Computed values

We ran transition-state theory on r²SCAN+rVV10 on the reaction Si2H6(g) + H* → SiH3* + SiH4(g) (exchange with a surface group; the molecule's Si atom gives one of its own H atoms to the leaving group, and takes the surface's) at a surface Si atom on H-covered Si(001)-2×1 (2.36 nm² cell) (remark: not checked against measurements) and found that its log10 of the rate constant in s⁻¹ from the adsorbed state at 800 °C is 4.0.

We ran r²SCAN+rVV10 on a substrate-free HfO2 film 7 cation layers thick, cut parallel to the (011) plane of the non-polar Pbcn crystal (indices in the a, b, c = 4.9, 5.7, 5.2 Å setting, adsorbate-free) (remark: not checked against measurements) and found that its interlayer separation Δz between cation planes 1 and 2 (plane 1 at the surface, two-face average) is 1.564 Å, its interlayer separation Δz between cation planes 2 and 3 (plane 1 at the surface, two-face average) is 1.942 Å and its interlayer separation Δz between cation planes 3 and 4 (plane 1 at the surface, two-face average) is 1.954 Å.

We ran LAK on r²SCAN geometries on a Zn atom (bonded to 4 O; to 5 O without the defect; 3.46 Å from the defect) at interstitial H (charge -1; as H on metal; nearest metals In at 1.8 Å, In at 2.3 Å, Ga at 3.2 Å, Zn at 3.5 Å and Ga at 3.5 Å) in InGaZnO4 in a low-density amorphous state at 5.53 g/cm³ (remark: such values missed their lab check; a learned potential made the glass; usually not the lowest form at this charge) and found that its ⁶⁷Zn C_Q is -15.4 MHz.

We ran ωB97M-V//r²SCAN+rVV10 on TiF4 adsorbed on silanol-terminated α-quartz SiO2(0001), 9.7 geminal Si–OH nm⁻² (adsorbed without dissociation, 0.70/nm²) (remark: the same calculation in r2SCAN+rVV10 missed its lab check) and found that its adsorption energy, defined as E(adsorbate/surface) − E(surface) − E(free adsorbate) is -0.87 eV.

We ran PBEsol on r²SCAN geometries on an interstitial Co impurity in carbon-doped silicon oxide (SiCOH) with 2 CH3 per 3 Si (charge state 0, ground-state site in each structural model, averaged over models) (remark: not checked against measurements; the glass is a bond-switching model) and found that its solution energy referenced to bulk Co is 4.38 eV and its formation energy with μ_Co set to the energy of an isolated Co atom is -1.44 eV.

When the reaction Mo(NtBu)2(NMe2)2 → Mo(NtBu)(NMe2)2* + NtBu* (Mo(NtBu)2(NMe2)2 = bis(tert-butylimido)bis(dimethylamido)molybdenum) at a full inhibitor layer of ethanol (bound by EtOH → C2H5O* + ½ H2; 5.9 per nm²) on clean Mo(110) (1.54 nm² supercell, gas pressure 10 Pa) is calculated with transition-state theory on r²SCAN+rVV10 (remark: not checked against measurements; a structure isn't fully relaxed; from a constrained structure, not a true saddle; the inhibitors move aside, over an unknown barrier; with estimated vibrations), the log10 of the pre-exponential factor for the reaction from the adsorbed state in s⁻¹ at 250 °C is 9.5 and the log10 k_fwd (k_fwd in s⁻¹, adsorbed reactant) at 250 °C is -35.5.

When Mo(CH3NCH2) adsorbed on the Mo/N-terminated (001) surface of β-Mo2N is calculated with rev-vdW-DF2, the minimum Mo(ads)-Mo(surf) bond distance is 2.31 Å, the closest Mo(ads)–N(surf) contact is 2.47 Å, the closest C(ads)–Mo(surf) contact is 2.26 Å, the closest N(ads)–Mo(surf) contact is 2.19 Å, the intramolecular Mo–C bond length of the adsorbed species is 2.56 Å and the largest C-H bond length inside the adsorbate is 1.11 Å.

When the gas-phase dissociation Hf(NH2)(NMe2)2 → Hf(NMe2)2 + NH2 is calculated with r²SCAN-D4//ωB97X-D3(BJ) (remark: not checked against measurements), the 0 K bond dissociation energy is 4.52 eV.

We ran r²SCAN on a free-standing 2.95 nm thick (110) film of RuAl (Pm-3m) (14 atomic layers, with 7.9 F atoms/nm² adsorbed in an ordered layer on the top face, 300 K, current along [001], by projection on atomic spheres) (remark: magnetic here, unlike the bulk, perhaps spuriously; functionals differ widely on its moments) and found that its proportion of the total ballistic conductance G_bal on the Al and Ru atoms of plane 12 from the top is 6.8 %, its proportion of the total ballistic conductance G_bal on the Al and Ru atoms of plane 13 from the top is 6.8 % and its proportion of the total ballistic conductance G_bal on the Al and Ru atoms of plane 14 from the top is 7.5 %.

We ran DD-PBE0 on HSE06 geometries on a Fe-on-Si substitution (FeSi) in sinoite (Si2N2O) (charge +1, spin 3/2, about C1 symmetry, nucleus: N with 2 Si at 1.76 to 1.77 Å and 1 Fe at 1.79 Å, 1.79 Å from the atom with the most spin) (remark: the ground state is unsure) and found that its ¹⁴N Fermi contact hyperfine constant is 0.80 MHz, its ¹⁴N dipolar HFCC A_dip (A∥ = A_iso + 2A_dip) is -7.02 MHz, its ¹⁴N NQCC is 3.51 MHz and its atomic spin population (Voronoi partitioning) is -0.313 electrons.

When an As interstitial (As_i) in 2H-MoSe2 (P63/mmc) is calculated with DD-RSH-CAM (remark: a lower state may be missing; a charge may not be stable; a further charge may be stable; this method missed its lab check), the maximum stable charge state is 3 e.

We ran r²SCAN+rVV10 on TiI4 on fluorinated α-Al2O3(0001), bridging F density 15.3 × 10¹⁴ cm⁻² (adsorbed without dissociation, 0.73/nm²) and found that its total Bader charge summed over the adsorbate atoms, net of nuclear charge is 0.05 e and its VL shift upon adsorption is 0.05 eV.